A dilute Al solute in MoP (P-6m2) was studied in DFT (r2SCAN) (remark: it replaces P), where its E_bind of the solute with its most strongly bound neighboring vacancy equals 0.73 eV.
A dilute Ba solute on Ta's site in alpha-Ta2C (P-3m1) was studied in DFT (r2SCAN), where its E_bind of the solute with its most strongly bound neighboring vacancy equals 4.03 eV.